compound	space group	functional	remark	hole effective mass (harmonic mean over directions) [m_e]
Sn2ZrS2Se4	Cm	r2SCAN+D3(BJ)	doubtful	0.415